Calculations on a neutral missing S atom (site 1 of 3) in CaPb<sub>4</sub>S<sub>5</sub> (#71) (30-site supercell, all Δμ = 0 relative to the elemental phases) with HSE06 hybrid DFT (remark: doubtful: it includes the strain energy of another functional's geometry) yield an E<sub>f</sub> of 2.90 eV.

With DFT (PBEsol), we obtain for a neutral Y-on-Co antisite in NaYCo4O8 (F-43m) (28-atom cell, from the pure elements) (remark: doubtful: a reported test of magnetic order or of stability may not show what is said of it) an E<sub>f</sub> of -5.60 eV.